* Cu6GaSn in P-6m2, 1 + 1 superlattice: DFT (r2SCAN) electronic density of states near the Fermi level (within about 0.4 eV) 0.297 states/eV per atom
* CdCl2, 2D form, two layers, parallel, Cl over Cl: MS2 E_vac − E_VBM 8.26 eV
* ZrCl, 2D form: PBE+D3(BJ) work function Φ 3.84 eV
* FeW in P4/nmm, 2 + 2 superlattice: RPBE (remark: not the ground state) electronic density of states near the Fermi level (within about 0.4 eV) 0.900 states/eV per atom, spin polarisation near the Fermi level -1.74 %, maximum atom-resolved spin moment 1.812 μB